First-principles data

formula; space group; system; functional; result; experimental value
rhombohedral graphite (C); R-3m; at 4 GPa; r2SCAN+rVV10; "lattice parameter a 2.450 Å; unit cell dimension c 9.393 Å; ρ 2.452 g/cm3; mean nearest-neighbour distance 1.414 Å; shortest C nearest-neighbour distance 1.414 Å; largest C–ligand distance in the first coordination shell 1.414 Å"; "C (graphite β, rhombohedral, R-3m) at ambient pressure: a = 2.461, c = 10.064 Å (298 K); C (hexagonal, P63/mmc) at ambient pressure: density = 2.26 g/cm³ (293 K)"
Pt2Sn3; P2_1/m; -1.5% isotropic strain within the (010) plane; DFT (r2SCAN); "lattice parameter a 6.492 Å; lattice constant b 4.042 Å; unit cell dimension c 8.660 Å; ρ 10.94 g/cm3; mean nearest-neighbour distance 2.666 Å; shortest Pt nearest-neighbour distance 2.654 Å"; -
FeGa2Al6; P-62m; spins 120° spiral; DFT-PBEsol; "lattice parameter a 6.997 Å; unit cell dimension c 3.268 Å; ρ 4.281 g/cm3; mean nearest-neighbour distance 2.512 Å"; -
RuCo6Ag3; P3m1; uniaxial strain ε = +1.2% along [1-100]; DFT-PBEsol; "lattice parameter a 2.650 Å; unit cell dimension c 21.13 Å; ρ 10.14 g/cm3; mean nearest-neighbour distance 2.476 Å; shortest Co nearest-neighbour distance 2.366 Å; largest Co–ligand distance in the first coordination shell 2.741 Å"; -
PbCd2Se3; P3m1; -; hybrid DFT (HSE06); "lattice parameter a 4.384 Å; unit cell dimension c 23.25 Å; ρ 5.742 g/cm3; mean nearest-neighbour distance 2.707 Å"; -
Ge6SSe4Te; Cm; -; hybrid DFT (HSE06); "lattice parameter a 22.23 Å; lattice constant b 3.940 Å; unit cell dimension c 6.803 Å; ρ 5.323 g/cm3; mean nearest-neighbour distance 2.602 Å; lattice angle β of the conventional cell 107.4 deg"; -
CaZn2O3; P3m1; pressurized to 6 GPa; DFT-PBEsol; "lattice parameter a 3.305 Å; unit cell dimension c 8.163 Å; ρ 4.706 g/cm3; mean nearest-neighbour distance 1.973 Å; shortest Zn nearest-neighbour distance 1.925 Å; largest Zn–ligand distance in the first coordination shell 2.000 Å"; -
Sc4Co; I4/m; -; DFT (r2SCAN); "lattice parameter a 8.052 Å; unit cell dimension c 3.234 Å; ρ 3.782 g/cm3; mean nearest-neighbour distance 2.696 Å"; -